Computed values

monoclinic TaNbSnO6 (C2) | DFT-HSE06 | mixing energy relative to Ta2SnO6 and Nb2SnO6 in the C2/c structure 0.672 meV/atom